First-principles data

- baddeleyite-type hafnia, Zr_Hf–Cu_i center, charge +3, atom: O with 1 Cu at 1.83 Å, 2 Hf at 2.18 to 2.20 Å and 1 Zr at 2.32 Å, 1.8 Å from the defect: HSE06 ΔSCF on r2SCAN geometries (remark: such values missed their lab check) O 1s core-level shift relative to the same site in the perfect crystal 1.61 eV, O 1s binding energy minus its site-averaged value in the defect-free lattice 1.35 eV
- reaction CH2C(CH2)NC* → CH2CCH2* + CN* on Ni-terminated δ-Ni2Si(100) (axes b < a < c) precovered with 8.6 SiCl per nm², 1.05 nm² cell: rev-vdW-DF2 (remark: this method missed its lab check on clean surfaces' barriers; the layer has a lower arrangement that the search missed; the layer rearranges into a higher form than its reference, and a lower one may exist) energy barrier for the surface reaction from the adsorbed initial state 1.42 eV
- 4H-SiC (P63mc), Ti on Si's site next to interstitial C, in its lowest form at each charge: r²SCAN (remark: not checked against measurements) P_min (q = 0), lowest principal value of the elastic dipole tensor P_ij (P > 0 for expansion) 8.4 eV, intermediate principal elastic dipole component, charge 0 (sign convention: positive = expansive) 20.1 eV, maximum eigenvalue of the elastic dipole tensor P_ij for q = 0 (positive = expansive) 37.4 eV
- CH3/Ir(111) with 1.9 acac nm⁻² preadsorbed, 1.61 nm² cell, acac: acetylacetonate: rev-vdW-DF2 nearest surface Ir distance from adsorbate C 2.12 Å, C–H bond distance in the adsorbate 1.10 Å